{"formula": "Sn2SSe3", "sg": "R-3m", "case": "sheet, 1 layer", "xc": "r2SCAN+rVV10", "remark": "doubtful: it includes the strain energy of another functional's geometry", "enthalpy of formation [eV per atom]": -0.4}
{"formula": "KGdTe4", "sg": "#125", "case": "(100) surface, 13.5 Å film", "xc": "HSE06", "largest on-site spin moment [μ_B]": 7.102}
{"formula": "Sr3Sn2O7", "sg": "#63", "case": "carbon replacing oxygen (site 1 of 4), 1 in 14", "xc": "r2SCAN", "total spin magnetic moment of the cell [μ_B]": 2, "largest on-site spin moment [μ_B]": 1.251}
{"formula": "Hf2TiMoN2", "sg": "#38", "xc": "HSE06", "density of states N(E) averaged over approximately EF ± 0.2 eV [states/eV per atom]": 0.327}
{"formula": "RuNiGeSi", "sg": "#4", "case": "(001) surface, 9.3 Å film", "xc": "r2SCAN", "density of states N(E) averaged over approximately EF ± 0.2 eV [states/eV per atom]": 0.410}
{"formula": "Pt3Sn", "sg": "P63/mmc", "case": "(0001) surface, 9.2 Å film", "xc": "PET-OMat-S (machine-learned potential)", "surface energy γ [J/m2]": 1.0}
{"formula": "CaLu2Po4", "sg": "P2/m", "xc": "r2SCAN", "unit-cell edge length a [angstrom]": 7.600, "cell parameter along the b axis [angstrom]": 4.439, "c [angstrom]": 7.860}
{"formula": "Cr2AlC MAX phase", "case": "rhenium replacing aluminum, 1 in 8", "xc": "r2SCAN", "remark": "doubtful", "density of states N(E) averaged over approximately EF ± 0.4 eV [states/eV per atom]": 0.614, "spin polarization around the Fermi energy [%]": 11.26, "total spin magnetic moment of the cell [μ_B]": 6.377, "largest on-site spin moment [μ_B]": 1.901}
{"formula": "FeCo2Ga", "sg": "#123", "xc": "mBEEF", "density of states N(E) averaged over approximately EF ± 0.4 eV [states/eV per atom]": 0.495, "spin polarization around the Fermi energy [%]": -14.12, "largest on-site spin moment [μ_B]": 2.889}
{"formula": "Ti5Ga11", "sg": "#99", "case": "cadmium replacing gallium (site 7 of 7), 4.55% Cd", "xc": "HSE06", "density of states N(E) averaged over approximately EF ± 0.4 eV [states/eV per atom]": 0.283}
{"formula": "Mn3CdGe2", "sg": "P6/mmm", "xc": "r2SCAN", "density of states N(E) averaged over approximately EF ± 0.4 eV [states/eV per atom]": 0.485, "spin polarization around the Fermi energy [%]": -30.37, "G_VRH [GPa]": 43.56, "Young's modulus (Voigt–Reuss–Hill average) [GPa]": 108.8, "C11 [GPa]": 110.5, "C12 [GPa]": 44.42}
{"formula": "kesterite Cu2ZnSnS4", "case": "lead replacing zinc, 1 in 4", "xc": "HSE06", "calculated widest DOS gap near the Fermi level EF [eV]": 1.066, "calculated highest occupied to lowest unoccupied eigenvalue gap [eV]": 1.066}
{"formula": "Ni4Cu2Ag", "sg": "#38", "xc": "PBEsol", "atomic volume [Å³/atom]": 12}
{"formula": "Cu5Ge", "sg": "#12", "case": "(100) surface, 3.8 Å film", "xc": "SG4", "density of states N(E) averaged over approximately EF ± 0.2 eV [states/eV per atom]": 0.370}
{"formula": "Ba2Pd6CuP", "sg": "#166", "xc": "PET-OMat-S (machine-learned potential)", "enthalpy of formation [eV per atom]": -0.5}
{"formula": "AuAg2Sn", "sg": "#123", "xc": "HSE12", "density of states N(E) averaged over approximately EF ± 0.4 eV [states/eV per atom]": 0.243}
{"formula": "BaPt4Pd8", "sg": "C2/m", "case": "neutral Pd vacancy (10-fold site), 26-atom cell, from the pure elements", "xc": "PBEsol", "defect formation enthalpy ΔHf [eV]": 1.2}
{"formula": "TlCuBiCl6", "sg": "#5", "case": "(100) surface, 13.8 Å film", "xc": "HSE06", "IP [eV]": 7.6}
{"formula": "K2NaNbSe4", "sg": "I-42m", "xc": "PBEsol", "C13 [GPa]": 6.91, "C33 [GPa]": 41.41, "C44 [GPa]": 0.42, "Poisson's ratio (Hill)": 0.397}
{"formula": "Nb4ZnAlC2", "sg": "#187", "case": "neutral antisite zinc on the carbon sublattice, 32-atom cell", "xc": "r2SCAN+SOC", "density of states N(E) averaged over approximately EF ± 0.4 eV [states/eV per atom]": 0.429}
{"formula": "ScFe4As2", "sg": "#136", "case": "(100) surface, 3.5 Å film", "xc": "LDA", "work function φ [eV]": 4.4}
{"formula": "SrPt3", "sg": "C2/m", "case": "Ag substituting for Pt (site 2 of 3), 1 in 27", "xc": "r2SCAN", "unit-cell edge length a [angstrom]": 9.497, "cell parameter along the b axis [angstrom]": 5.484, "c [angstrom]": 9.457, "average distance from the impurity site to the 6 nearest atoms [angstrom]": 2.773, "relative change in volume per atom [%]": 0.357}
{"formula": "YPd2Si2", "case": "slab model of the (100) surface, about 8 Å thick, with Ni for the outermost Pd", "xc": "HSEsol", "calculated Eg [eV]": 0.0}
{"formula": "InSn2Se4", "sg": "#122", "xc": "MS-B86bl", "remark": "doubtful: it includes the strain energy of another functional's geometry", "enthalpy of formation [eV per atom]": -0.3}
{"formula": "MgTe", "sg": "#59", "case": "(010) surface, 21.0 Å film", "xc": "HISS+SOC", "IP [eV]": 6.4}
{"formula": "Ge7Si3C4", "sg": "Cm", "case": "neutral Ge vacancy (site 5 of 7), 42-atom cell", "xc": "r2SCAN", "density of states N(E) averaged over approximately EF ± 0.4 eV [states/eV per atom]": 0.156}
{"formula": "Ta2VN3", "sg": "P-6m2", "case": "neutral B interstitial, 24-atom cell, from the pure elements", "xc": "PBEsol", "defect formation enthalpy ΔHf [eV]": 5.2}
{"formula": "Zr4NiAg", "sg": "#124", "case": "(101) surface, 6.2 Å film", "xc": "r2SCAN", "average nearest-neighbor distance ⟨dNN⟩ [angstrom]": 2.653, "slab thickness between the outermost nuclei [angstrom]": 4.852, "minimum distance between any two atoms [angstrom]": 2.500}
{"formula": "YNi2Cu4", "sg": "#139", "case": "(101) surface, 11.3 Å film", "xc": "PBEsol", "surface energy γ [J/m2]": 1.9}
{"formula": "BaAg2Te2", "sg": "Pnma", "case": "(010) surface, 4.6 Å film", "xc": "mBEEF", "remark": "doubtful: it includes the strain energy of another functional's geometry", "surface energy γ [J/m2]": 0.3}
{"formula": "In2Si2P3Br3", "case": "cadmium replacing indium in a sheet, 25% Cd", "xc": "r2SCAN", "calculated widest DOS gap near the Fermi level EF [eV]": 1.726, "calculated highest occupied to lowest unoccupied eigenvalue gap [eV]": 0.000}
{"formula": "Sr4PSe2", "sg": "#63", "case": "sulfur replacing phosphorus, 1 in 6", "xc": "r2SCAN", "unit-cell edge length a [angstrom]": 4.333, "cell parameter along the b axis [angstrom]": 14.36, "c [angstrom]": 14.73, "average distance from the impurity site to the 6 nearest atoms [angstrom]": 3.168, "relative change in volume per atom [%]": -0.032}